With HSE06, as a correction to r²SCAN+rVV10, we obtain for the (100) surface of NaBiTiO4 (P21/c) (against: CdTe) a HSE06 ionisation potential (IP) of 5.58 eV and a HSE06 electron affinity of 1.64 eV. With HSE06, as a correction to r²SCAN+rVV10, we obtain for the (001) surface of MoTe5O18 (P21) a HSE06 ionisation potential (IP) of 10.48 eV and a HSE06 electron affinity of the most stable surface of 7.46 eV. With HSE06, as a correction to r²SCAN+rVV10, we obtain for the Rb2LiAlAs2 (010) surface (Ibam, No. 72) a HSE06 ionisation potential (IP) of 1.84 eV and a HSE06 electron affinity of the most stable surface of -0.67 eV. With HSE06, as a correction to r²SCAN+rVV10, we obtain for the GeNb2Mo2S8 (001) surface (P21/c, No. 14) a HSE06 ionisation potential (IP) of 4.91 eV and a HSE06 electron affinity of 3.61 eV.